Simulation summary

We ran r2SCAN meta-GGA on the (001) surface plane of O3PbSe in P21/m (6.4 Å film) and found that its calculated minimum direct band gap is 4.324 eV. As measured, bulk O3PbSe (P21/m) has a band gap of 3.17 eV.